{"compound": "CoSi2", "space_group": "Fm-3m", "system": "B trapped at a vacancy of Si", "method": "r²SCAN+rVV10 on rescaled r²SCAN geometries", "remark": "not checked against measurements; the lowest interstitial has a host atom off its site, which may take a high barrier to reach; in the undisturbed crystal it would dissolve less, bind to vacancies much more strongly and perhaps move faster", "log10 of the vacancy concentration per host atom required to trap 50% of the B at 100 °C": -17.8, "log10 of the vacancy concentration per host atom required to trap 50% of the B at 400 °C": -9.9, "log10 of the vacancy concentration per host atom required to trap 50% of the B at 800 °C": -6.3}
{"compound": "hexagonal Al1 C1 V2", "space_group": "P63/mmc, #194", "system": "B at a vacancy trap on the Al sublattice", "method": "RPBE on rescaled r²SCAN geometries", "remark": "not checked against measurements", "log10 of the vacancy concentration per host atom required to trap 50% of the B at 100 °C": -33.8, "log10 of the vacancy concentration per host atom required to trap 50% of the B at 400 °C": -19.5, "log10 of the vacancy concentration per host atom required to trap 50% of the B at 800 °C": -12.9}
{"compound": "tetragonal Ta", "space_group": "P42/mnm, #136", "system": "B–vacancy complex, the lowest of the inequivalent Ta sites", "method": "PBEsol on rescaled r²SCAN geometries", "remark": "not checked against measurements", "log10 of the vacancy concentration per host atom required to trap 50% of the B at 100 °C": -26.8, "log10 of the vacancy concentration per host atom required to trap 50% of the B at 400 °C": -15.6, "log10 of the vacancy concentration per host atom required to trap 50% of the B at 800 °C": -10.4}